First-principles data

With r2SCAN+rVV10, we obtain for In1 Na1 S2 (R-3m, rhombohedral) a computed E_gap of 2.29 eV. In experiments on it, the band gap is 2.3 eV.